KO3Ru in R-3m, no. 166 | TM (remark: doubtful: it includes the strain energy of another functional's geometry) | ΔE_f -1.3 eV/atom